First-principles data

Task: estimate the binary-encounter-Bethe (BEB) theory on G0W0 levels//ωB97X-D3(BJ) result for gaseous Hhfac (name: hexafluoroacetylacetone (enol)) (remark: not checked against measurements).
Answer: total electron-impact ionization cross section at 12 eV 0.134 Å², total electron-impact ionization cross section at 15 eV 0.602 Å², total electron-impact ionization cross section at 20 eV 2.76 Å², total electron-impact ionization cross section at 30 eV 8.14 Å², total electron-impact ionization cross section at 50 eV 14.3 Å² and total electron-impact ionization cross section at 70 eV 16.8 Å²

Q: What does binary-encounter-Bethe (BEB) theory on G0W0 levels//ωB97X-D3(BJ) give for gaseous Si(tBu)Cl3 (name: (tert-butyl)trichlorosilane) (remark: not checked against measurements)?
A: The total electron-impact ionization cross section at 12 eV is 0.179 Å², the total electron-impact ionization cross section at 15 eV is 2.65 Å², the total electron-impact ionization cross section at 20 eV is 8.49 Å², the total electron-impact ionization cross section at 30 eV is 16.7 Å², the total electron-impact ionization cross section at 50 eV is 23.2 Å² and the total electron-impact ionization cross section at 70 eV is 24.3 Å².

Task: estimate the binary-encounter-Bethe (BEB) theory on Hartree-Fock orbitals with an ωB97M-V threshold result for gaseous PtOBr2 (name: dibromooxoplatinum) (remark: not checked against measurements; its ionization threshold is unsure; a ground state's spin is unsure).
Answer: total electron-impact ionization cross section at 12 eV 0.375 Å²

Q: What does binary-encounter-Bethe (BEB) theory on G0W0 levels//ωB97X-D3(BJ) give for gaseous GeClBr (name: bromochlorogermylene) (remark: not checked against measurements)?
A: The total electron-impact ionization cross section at 12 eV is 0.598 Å², the total electron-impact ionization cross section at 15 eV is 2.58 Å², the total electron-impact ionization cross section at 20 eV is 5.56 Å², the total electron-impact ionization cross section at 30 eV is 9.13 Å², the total electron-impact ionization cross section at 50 eV is 11.4 Å² and the total electron-impact ionization cross section at 70 eV is 11.4 Å².

Q: What does binary-encounter-Bethe (BEB) theory on G0W0 levels//ωB97X-D3(BJ) give for gaseous YBr2(NH2) (name: amidodibromoyttrium) (remark: not checked against measurements)?
A: The total electron-impact ionization cross section at 12 eV is 1.22 Å², the total electron-impact ionization cross section at 15 eV is 4.21 Å², the total electron-impact ionization cross section at 20 eV is 8.21 Å², the total electron-impact ionization cross section at 30 eV is 12.8 Å², the total electron-impact ionization cross section at 50 eV is 15.9 Å² and the total electron-impact ionization cross section at 70 eV is 16.2 Å².

Task: estimate the binary-encounter-Bethe (BEB) theory on G0W0 levels//ωB97X-D3(BJ) result for gaseous MgCl(OSiMe3) (name: chloro(trimethylsiloxo)magnesium) (remark: not checked against measurements).
Answer: total electron-impact ionization cross section at 12 eV 0.483 Å², total electron-impact ionization cross section at 15 eV 2.97 Å², total electron-impact ionization cross section at 20 eV 8.07 Å², total electron-impact ionization cross section at 30 eV 14.8 Å², total electron-impact ionization cross section at 50 eV 19.9 Å² and total electron-impact ionization cross section at 70 eV 20.7 Å²

Task: estimate the binary-encounter-Bethe (BEB) theory on G0W0 levels//ωB97X-D3(BJ) result for gaseous Ge2H6 (name: digermane) (remark: not checked against measurements).
Answer: total electron-impact ionization cross section at 12 eV 0.285 Å², total electron-impact ionization cross section at 15 eV 2.03 Å², total electron-impact ionization cross section at 20 eV 4.72 Å², total electron-impact ionization cross section at 30 eV 8.08 Å², total electron-impact ionization cross section at 50 eV 9.88 Å² and total electron-impact ionization cross section at 70 eV 9.77 Å²

Task: estimate the binary-encounter-Bethe (BEB) theory on G0W0 levels//ωB97X-D3(BJ) result for gaseous GaBr3(thf) (name: tribromo(tetrahydrofuran)gallium) (remark: not checked against measurements).
Answer: total electron-impact ionization cross section at 12 eV 1.47 Å², total electron-impact ionization cross section at 15 eV 5.21 Å², total electron-impact ionization cross section at 20 eV 11.5 Å², total electron-impact ionization cross section at 30 eV 19.9 Å², total electron-impact ionization cross section at 50 eV 26.3 Å² and total electron-impact ionization cross section at 70 eV 27.4 Å²

Task: estimate the binary-encounter-Bethe (BEB) theory on G0W0 levels//ωB97X-D3(BJ) result for gaseous EtCOOH (name: propionic acid) (remark: not checked against measurements).
Answer: total electron-impact ionization cross section at 12 eV 0.0722 Å², total electron-impact ionization cross section at 15 eV 0.735 Å², total electron-impact ionization cross section at 20 eV 2.84 Å², total electron-impact ionization cross section at 30 eV 6.38 Å², total electron-impact ionization cross section at 50 eV 9.68 Å² and total electron-impact ionization cross section at 70 eV 10.6 Å²

Task: estimate the binary-encounter-Bethe (BEB) theory on G0W0 levels//ωB97X-D3(BJ) result for gaseous SiF3(NHtBu) (name: (tert-butylamino)trifluorosilane) (remark: not checked against measurements).
Answer: total electron-impact ionization cross section at 12 eV 0.193 Å², total electron-impact ionization cross section at 15 eV 1.14 Å², total electron-impact ionization cross section at 20 eV 4.57 Å², total electron-impact ionization cross section at 30 eV 10.7 Å², total electron-impact ionization cross section at 50 eV 16.5 Å² and total electron-impact ionization cross section at 70 eV 18.3 Å²

Q: What does binary-encounter-Bethe (BEB) theory on G0W0 levels//ωB97X-D3(BJ) give for gaseous GeBr3I (name: tribromoiodogermane) (remark: not checked against measurements)?
A: The total electron-impact ionization cross section at 12 eV is 1.17 Å², the total electron-impact ionization cross section at 15 eV is 4.95 Å², the total electron-impact ionization cross section at 20 eV is 10.5 Å², the total electron-impact ionization cross section at 30 eV is 17.0 Å², the total electron-impact ionization cross section at 50 eV is 20.9 Å² and the total electron-impact ionization cross section at 70 eV is 20.9 Å².

Task: estimate the binary-encounter-Bethe (BEB) theory on G0W0 levels//ωB97X-D3(BJ) result for gaseous HfCl3(OH) (name: trichloro(hydroxo)hafnium) (remark: not checked against measurements).
Answer: total electron-impact ionization cross section at 12 eV 0.0169 Å², total electron-impact ionization cross section at 15 eV 2.02 Å², total electron-impact ionization cross section at 20 eV 5.96 Å², total electron-impact ionization cross section at 30 eV 11.1 Å², total electron-impact ionization cross section at 50 eV 15.1 Å² and total electron-impact ionization cross section at 70 eV 15.9 Å²

Q: What does binary-encounter-Bethe (BEB) theory on Hartree-Fock orbitals with an ωB97M-V threshold give for gaseous MoO2(NMe2) (name: (dimethylamido)dioxomolybdenum) (remark: not checked against measurements)?
A: The total electron-impact ionization cross section at 12 eV is 0.445 Å².

Q: What does binary-encounter-Bethe (BEB) theory on G0W0 levels//ωB97X-D3(BJ) give for gaseous PF4 (name: phosphorus tetrafluoride) (remark: not checked against measurements)?
A: The total electron-impact ionization cross section at 12 eV is 0.0432 Å², the total electron-impact ionization cross section at 15 eV is 0.154 Å², the total electron-impact ionization cross section at 20 eV is 0.806 Å², the total electron-impact ionization cross section at 30 eV is 2.95 Å², the total electron-impact ionization cross section at 50 eV is 5.40 Å² and the total electron-impact ionization cross section at 70 eV is 6.49 Å².

Task: estimate the binary-encounter-Bethe (BEB) theory on G0W0 levels//ωB97X-D3(BJ) result for gaseous SnMe(OH)3 (name: trihydroxo(methyl)tin) (remark: not checked against measurements).
Answer: total electron-impact ionization cross section at 12 eV 0.121 Å², total electron-impact ionization cross section at 15 eV 1.20 Å², total electron-impact ionization cross section at 20 eV 3.91 Å², total electron-impact ionization cross section at 30 eV 7.92 Å², total electron-impact ionization cross section at 50 eV 11.5 Å² and total electron-impact ionization cross section at 70 eV 12.5 Å²

Task: estimate the binary-encounter-Bethe (BEB) theory on G0W0 levels//ωB97X-D3(BJ) result for gaseous InCl(OH)2 (name: chlorodihydroxoindium) (remark: not checked against measurements).
Answer: total electron-impact ionization cross section at 12 eV 0.0613 Å², total electron-impact ionization cross section at 15 eV 1.30 Å², total electron-impact ionization cross section at 20 eV 3.62 Å², total electron-impact ionization cross section at 30 eV 6.91 Å², total electron-impact ionization cross section at 50 eV 10.2 Å² and total electron-impact ionization cross section at 70 eV 11.1 Å²